First-principles data

| Compound | System | Method | Remark | Segregation energy relative to the film center (negative if favorable) [eV per La] |
|---|---|---|---|---|
| a free-standing (100) film of 6 cation layers cut from polar orthorhombic (Pca21) Hf0.5Zr0.5O2 | polar axis c, Hf and Zr in alternate planes, 1×2 cell, bare, doped with 1 La for Hf and 1 interstitial H per 51 Å² cell, dopants in the outermost cation layer at the face with the lower vacuum level before doping | r2SCAN on r2SCAN+rVV10 geometries | the same calculation in r2SCAN+rVV10 missed its lab check; the doped film is only metastable | -2.539 |